{"compound": "TaW(1 0 0) surface", "space_group": "Cmmm", "system": "11.1 Å thick layer", "method": "LDA", "mean distance to the nearest neighbour [Å]": 2.674, "distance between the film's outermost nuclei [Å]": 9.426, "shortest distance between two atoms [Å]": 2.602}
{"compound": "Li2CrO3", "space_group": "Cc", "system": "(010) surface, 8.4 Å film", "method": "PBE", "mean distance to the nearest neighbour [Å]": 1.827, "distance between the film's outermost nuclei [Å]": 9.111, "shortest distance between two atoms [Å]": 1.610}
{"compound": "FeCoPd₂(1 1 0) surface", "space_group": "Pmmm", "system": "4.4 Å thick layer", "method": "PBE", "mean distance to the nearest neighbour [Å]": 2.501, "distance between the film's outermost nuclei [Å]": 2.337, "shortest distance between two atoms [Å]": 2.382}
{"compound": "Li₂VAlO₄(1 0 0) surface", "space_group": "Pmmn", "system": "4.0 Å thick layer", "method": "PBEsol", "mean distance to the nearest neighbour [Å]": 1.854, "distance between the film's outermost nuclei [Å]": 2.345, "shortest distance between two atoms [Å]": 1.794}
{"compound": "In3GaSe4", "space_group": "Pm", "system": "sheet, 2 layers", "method": "PBE+D3(BJ)", "mean distance to the nearest neighbour [Å]": 2.587, "height between the outermost atoms [Å]": 13.61, "mean spacing of the layers [Å]": 8.253}
{"compound": "SnCdSSe", "space_group": "R3m", "system": "nanosheet, N = 4 layers", "method": "rev-vdW-DF2", "mean distance to the nearest neighbour [Å]": 2.620, "height between the outermost atoms [Å]": 28.72, "mean spacing of the layers [Å]": 7.914}
{"compound": "NiAs-type vanadium monophosphide(101̄0) surface", "system": "13.6 Å thick layer", "method": "PBE", "mean distance to the nearest neighbour [Å]": 2.361, "distance between the film's outermost nuclei [Å]": 12.72, "shortest distance between two atoms [Å]": 2.299}
{"compound": "TaNbO5", "space_group": "Cm", "system": "(010) surface, 7.7 Å film", "method": "PBEsol", "mean distance to the nearest neighbour [Å]": 1.868, "distance between the film's outermost nuclei [Å]": 6.263, "shortest distance between two atoms [Å]": 1.834}
{"compound": "Co2Sb", "space_group": "P4/nmm", "system": "(100) surface, 7.4 Å film", "method": "PBEsol", "mean distance to the nearest neighbour [Å]": 2.432, "distance between the film's outermost nuclei [Å]": 5.721, "shortest distance between two atoms [Å]": 2.341}
{"compound": "Hg2MgS2Se", "space_group": "I-4m2", "system": "(100) surface, 8.4 Å film", "method": "PBEsol", "mean distance to the nearest neighbour [Å]": 2.478, "distance between the film's outermost nuclei [Å]": 6.813, "shortest distance between two atoms [Å]": 2.402}
{"compound": "ε-gallium monotelluride", "system": "nanosheet, 1 monolayer", "method": "rev-vdW-DF2", "mean distance to the nearest neighbour [Å]": 2.570, "height between the outermost atoms [Å]": 5.013, "lattice constant a [Å]": 4.098}
{"compound": "NbWS4", "space_group": "Cm", "system": "sheet, 1 layer", "method": "PBE+D3(BJ)", "mean distance to the nearest neighbour [Å]": 2.422, "height between the outermost atoms [Å]": 3.154, "lattice constant a [Å]": 3.245, "lattice constant b [Å]": 5.628}
{"compound": "TiGaSb(1 0 0) surface", "space_group": "Fdd2", "system": "6.6 Å thick layer", "method": "PBEsol", "mean distance to the nearest neighbour [Å]": 2.668, "distance between the film's outermost nuclei [Å]": 5.613, "shortest distance between two atoms [Å]": 2.603}
{"compound": "AuCu₄Al₅(0 1 0) surface", "space_group": "Cm", "system": "4.1 Å thick layer", "method": "r2SCAN", "mean distance to the nearest neighbour [Å]": 2.502, "distance between the film's outermost nuclei [Å]": 2.434, "shortest distance between two atoms [Å]": 2.463}
{"compound": "NaI (sodium iodide)", "space_group": "Fm3̄m", "system": "(1 1 0) surface plane, 6.8 Å thick layer", "method": "PBEsol", "mean distance to the nearest neighbour [Å]": 3.143, "distance between the film's outermost nuclei [Å]": 4.572, "shortest distance between two atoms [Å]": 3.087}
{"compound": "AuAg3", "system": "(111) film, about 10 Å thick, with Zn for the outermost Ag", "method": "PBE", "mean distance to the nearest neighbour [Å]": 2.830, "height between the outermost atoms [Å]": 7.307, "distance from a replaced site to the nearest atom of the rest of the film [Å]": 2.772}